Computed values

Nb3SbO10 (Cm)
functional: GGA-PBEsol
Sb₂O₅–Nb₂O₅ mixing energy (Cmcm endmembers as reference): 16.41 meV per atom